According to r²SCAN with HSE06 band edges, α-FeSi2 on Si(001), with segregated Zr (remark: this method failed its lab check) has an electron injection barrier of 0.44 eV and a hole injection barrier of 0.67 eV.
At the r²SCAN with HSE06 band edges level, a TiSi contact on β-Ga$_2$O$_3$(001) (remark: this method failed its lab check) shows an electron injection barrier of 0.01 eV and a hole injection barrier of 4.17 eV.
At the r²SCAN with HSE06 band edges level, a Nb$_3$Ir contact on InAlAs$_2$(001) (remark: this method failed its lab check) shows an electron injection barrier of 0.51 eV and a hole injection barrier of 0.85 eV.
According to r²SCAN+rVV10 with HSE06 band edges, hexagonal La(0001) on ScAlN$_2$(010) [wurtzite (10-10)] (remark: this method failed a lab check: a barrier's change between two metals on one substrate) has an electron injection barrier of 1.31 eV and a hole injection barrier of 2.90 eV.